First-principles data

Crystal  System  Method  Remark  ¹¹⁵In C_Q [MHz]
a-InGaZnO₄ (cooling rate 270 K/ps)  In atom (bonded to 6 O at 2.06 to 2.56 Å), defect-free quenched configuration #3  r2SCAN with semicore states  such values missed their lab check, which had only other elements; a learned potential made the glass  45